Computed values

Within DFT (PBEsol), the (112̄0) surface plane of Co1 O1 Pt1 Se1 (R3m) (7.7 Å thick film) is found to have a work function φ of 4.95 eV.

Within DFT-LDA, Se2 Sn1 Te2 Ti1 (Pm) (remark: doubtful) is found to have an average DOS within approximately ±0.2 eV of the Fermi level of 0.372 states/eV per atom.

Within optB88-vdW, the point defect As_S (next to 3 Ti) in S2 Se2 Ti1 Zr1 (P3m1) (on 1 of 8 sublattice sites) is found to have a theoretical E_LUMO − E_HOMO of 0.000 eV.

Within HSE06@PBE, the (112̄0) surface plane of Al₂CO (aluminum monoxycarbide) (P6̄m2) (6.9 Å thick film) is found to have a theoretical minimum vertical band gap of 3.598 eV.

The (001) surface plane of N5 Sc4 Y1 (I4/m) (9.2 Å thick film) was studied in DFT (PBE), where its average nearest-neighbour interatomic distance equals 2.217 Å, its vertical distance between the film's topmost and bottommost nuclei equals 7.117 Å and its minimum nearest-neighbour distance equals 2.187 Å.

Within optB88-vdW, Ge2 S5 Sb1 Sc1 (P3m1) is found to have a mh* (harmonic average over directions) of 0.957 mₑ.

Within HSE06@PBE, a 2D slab of S2 Se4 Sn3 (Cm) (2 layers thick) (remark: doubtful) is found to have an electron affinity χ of 4.97 eV.

A neutral Mo vacancy in NbMoS4 (P-6m2) (24-atom cell) was studied in DFT-LDA, where its average DOS within approximately ±0.4 eV of the Fermi level equals 0.721 states/eV per atom.